Calculated properties

[PBEsol on HSE06 geometries] monoclinic ZrO2, Ir-for-Zr substitution, charge +3, spin 2, about C1 symmetry, nucleus: Ir with 6 O at 1.86 to 2.00 Å, part of the defect and with the most spin (remark: transition-metal guests' couplings missed their lab check; not a gapped ground state in this method; the orbital term is left out, and may be large; the isotropic part lacks core polarization): anisotropic ¹⁹³Ir hyperfine constant b (A∥ = a + 2b) = 0.62 MHz